Simulation summary

## Lu8O8H7F (space group R3m)
HLE16 results
calculated band-gap energy: 4.3 eV

## Ga3Sr3Si2SbO14 (space group No. 150), lattice parameters set to Ba3Ga3Si2SbO14 values
WC results
calculated band-gap energy: 3.2 eV

## PbK2As2 (space group No. 72)
HSE06 results
calculated band-gap energy: 1.2 eV

## orthorhombic Sb2S3, (100) biaxial strain, ε = +1.5%
rev-vdW-DF2 results
calculated band-gap energy: 1.2 eV
experiment: unstrained Sb2S3 (orthorhombic, Pnma): band gap 1.7 eV (300 K)

## Zn2PdY3 (space group No. 123), uniaxial strain ε = +2.4% along [001]
LDA results
calculated band-gap energy: 0.0 eV

## Co5Zr (space group No. 216), uniaxial strain ε = -2.4% along [111]
HSE06 results
calculated band-gap energy: 0.0 eV

## PtSnTiSe6 (space group No. 146), lattice parameters set to TiSnPtS6 values
r2SCAN+D3(BJ) results
calculated band-gap energy: 0.2 eV

## Ga2ZnSe4 (space group No. 227), -4.5% strain along the [110] axis, no transverse cell relaxation
r2SCAN0 results
calculated band-gap energy: 2.0 eV
experiment: unstrained Ga2ZnSe4 (phase not stated): band gap 2.2 eV (298 K, approximate; structure uncertain)